Computed values

rock-salt NaF (Fm3̄m), (001) slab, 9.4 Å slab by rSCAN → ionization potential (IP) 7.28 eV
CdPbSe₂ (Pmn2₁), (100) slab, 4.0 Å slab by DFT (PBEsol) → ionization potential (IP) 5.18 eV
baddeleyite TiO₂, (100) slab, 4.7 Å slab by HSEsol → ionization potential (IP) 8.79 eV; vs experimental value: TiO2 (anatase, I41/amd): ionisation energy = 7.3 eV (valence band maximum relative to vacuum)
tetragonal ZrO₂, (100) slab, 7.2 Å slab by PW91 → ionization potential (IP) 5.79 eV
HgCdAsI (R3m), (112̄0) slab, 9.2 Å slab by DFT (PBEsol) → ionization potential (IP) 5.29 eV
LiBO₂ (P2₁/c), (010) slab, 8.7 Å slab by HSE06@PBE → ionization potential (IP) 7.77 eV
scheelite-type VYO₄, (001) slab, 5.6 Å slab by DFT (PBEsol) → ionization potential (IP) 7.33 eV
TiSiC₂ (P3m1), (112̄0) slab, 4.9 Å slab by HSEsol → ionization potential (IP) 4.69 eV